Calculated properties

Crystal  Symmetry  System  Theory  Remark  Result
LiBiCl$_4$  C2/m  ultrathin sheet, 1-layer  PBE+D3(BJ)  -  average nearest-neighbor distance 2.638 angstrom; geometric thickness (center to center of the outermost atoms) 3.128 angstrom; unit cell dimension a 3.916 angstrom; b 6.637 angstrom
GeBiSbSe$_4$  R3m  ultrathin sheet, 1-layer  rSCAN  doubtful  IP 5.14 eV